## AlCrMoO6 (space group #102)
r²SCAN+U results
atomic volume: 9.9 A^3/atom

## In4NiSr (space group #63)
r2SCAN meta-GGA results
atomic volume: 23.5 A^3/atom